| compound | symmetry | functional | volume [Å³/atom] |
|---|---|---|---|
| LaSc3I4Br4 | Cm | rVV10 | 32.3 |
| InGaTe$_3$ | Cmc2$_1$, orthorhombic | rev-vdW-DF2 | 32.4 |
| Zr$_4$WZn$_3$ | P4/mmm, tetragonal | PBEsol | 18.1 |
| Sr3PtAlIn2Sn2 | Amm2 | r²SCAN | 26.9 |